At the LAK on r²SCAN geometries level, a Zn atom (bonded to 4 O; 3.08 Å from the defect) at interstitial H (charge -1; as a hydroxyl; nearest metals Zn at 2.4 Å, Zn at 2.5 Å, Zn at 2.5 Å, Zn at 2.8 Å and Zn at 3.1 Å) in amorphous GaZnO_x (Ga/Zn = 1/5) (remark: such values missed their lab check; a learned potential made the glass; it may ionize in a larger cell; metals trap two of the electrons, and in HSE06 such forms are almost never as stable as charge +1) shows a quadrupole coupling C_Q of ⁶⁷Zn of 10.8 MHz.
According to LAK on r²SCAN geometries, a Zn atom (bonded to 4 O at 1.93 to 2.07 Å) in amorphous In-Ga-Zn oxide (In:Ga:Zn = 1:3:6) (defect-free, quenched sample 6) (remark: such values missed their lab check; a learned potential made the glass; the sign means little, as η is near 1) has a quadrupole coupling C_Q of ⁶⁷Zn of 18.2 MHz.
According to LAK on r²SCAN geometries, a Zn atom (bonded to 4 O; 3.94 Å from the defect) at an O vacancy with one H 3.6 Å away (charge -1; as H on metal; the missing O was bonded to 1 In, 2 Ga and 1 Zn; the metals nearest to the vacant site are Ga at 1.3 Å, In at 1.7 Å, Zn at 2.7 Å, Ga at 3.1 Å and Zn at 3.3 Å) in amorphous oxide with a metal composition of In:Ga:Zn = 2:1:3 (remark: such values missed their lab check; a learned potential made the glass; metals trap two of the electrons, and in HSE06 such forms are almost never as stable as charge +1) has a quadrupole coupling C_Q of ⁶⁷Zn of 25.2 MHz.